intermetallic Co₂Pt (space group C2/m), (100) slab, 15.4 Å thick layer by DFT (r2SCAN) -> E_surf 2.22 J/m²
intermetallic Ca₃LaNi₈ (space group R3m) by r2SCAN+rVV10 -> DOS near EF (about ±0.4 eV) 0.743 states/eV per atom